trigonal TaWMo$_2$Se$_8$ (space group P3m1), under biaxial strain of -1% in the (0001) plane by PBE+D3(BJ) → strain perpendicular to the (0001) plane 0.375 %
orthorhombic Ti$_2$W$_5$ (space group Fmmm), +2% strain applied along the [100] axis by PBE → electronic DOS in a window of about ±0.2 eV centered on the Fermi energy 0.850 states/eV per atom